DFT results

crystal & space group & system & functional & remark & result \\
\hline
gas-phase reaction BHMe2 → BHMe + Me & - & - & CCSD(T)//PBE0-D3(BJ) & not checked against measurements & bond dissociation enthalpy at 298 K 432.5 kJ/mol \\
Mo(110), with half a layer of O in threefold hollows (2×1) & - & S atom (in C4H9S; bonded to C, and to 3 Mo of the surface) of reacted BuSH (split into C4H9S (on Mo) and H (on Mo)), coverage 0.89 per nm² & r²SCAN ΔSCF on r²SCAN+rVV10 geometries & not checked against measurements; other products may be lower & core-level S 2p3/2 binding-energy shift (relative to S bonded to H and C in gaseous BuSH, after adding the adsorbate-free surface's work function) -1.69 eV; initial-state part of the S 2p3/2 shift (relative to S bonded to H and C in gaseous BuSH, after adding the adsorbate-free surface's work function) 1.87 eV; final-state (screening) part of the S 2p3/2 shift (relative to S bonded to H and C in gaseous BuSH, after adding the adsorbate-free surface's work function) -3.56 eV \\
a-SiO$_{2}$ with a surface OH coverage of 4.1 per nm² & - & full inhibitor layer of chlorotrimethylsilane (bound by SiMe3Cl + H* → SiC3H9* + HCl), lateral cell area 1.45 nm², 2.8 molecules per square nanometre & r²SCAN+rVV10 & one patch of a glass that a learned potential made; the slab has a lower form; this layer may not form & maximum gap diameter in the layer after loss of its most weakly bound molecule 5.1 Å; van der Waals surface coverage 0.79; maximum opening diameter 3.2 Å; mean top-atom height of the adsorbed molecules above the surface 3.1 Å \\
Be + Mn system (two neutral atoms in free space) & - & lowest state identified, atoms colliding head-on, vs. initial relative kinetic energy & scalar-relativistic MP2 & not checked against measurements & r$_{min}$ at 3000 eV 0.1709 Å \\
Ta single atom + V_Se(top) in free-standing 1T-HfSe$_{2}$ monolayer & - & adsorbed from below & r²SCAN+rVV10 & this method missed its lab check & atom height above the monolayer mid-plane -1.95 Å \\
Al-terminated RuAl(100) with one Ru atom replaced by Al at a depth of 4.3 Å & - & - & rev-vdW-DF2 & this method missed its lab check on pure metals & ΔE$_{sub}$ (Al from Al(s), Ru to Ru(s)) 0.17 eV \\
Co(SiH$_{3}$)(CO)$_{2}$⁻ + CO⁺ ion-pair channel of gas-phase Co(SiH$_{3}$)(CO)$_{3}$ under electron impact & - & - & PBE0-D3(BJ)//ωB97X-D3(BJ) & not checked against measurements; the double hybrid and the other functionals disagree & thermochemical threshold at 0 K 13.54 eV \\
GaInO$_{4}$Zn & No. 10 & Si–F complex (Si$_{\mathrm{Ga}}$–F$_{\mathrm{i}}$), Ga and Zn ordered in rows, charge +1, spin 1/2, about C1 symmetry, nucleus: In with 6 O at 2.15 to 2.25 Å, 4.93 Å from the atom with the most spin & DFT-HSE06 & a lower, rearranged state exists; the isotropic part lacks core polarization & isotropic hyperfine coupling constant a$_{iso}$ for ¹¹⁵In -10.1 MHz; anisotropic ¹¹⁵In hyperfine interaction constant b (A∥ = a + 2b) -0.21 MHz \\